Simulation summary

When a cobalt monogermanide(11-21) slab (P-62m, hexagonal) (no spin) is calculated with DFT (r2SCAN), the E_surf is 1.8 J/m^2.

When a Nb2SnBiS4(0001) slab (P3m1, trigonal) is calculated with r²SCAN+rVV10, the E_surf is 0.2 J/m^2.

We ran DFT (r2SCAN) on the (001) surface of NaCo3O6 (Cmcm) and found that its E_surf is 0.5 J/m^2.

We ran DFT (r2SCAN) on a PdNi3B2(010) slab (Fmm2, orthorhombic) (no spin) and found that its E_surf is 2.0 J/m^2.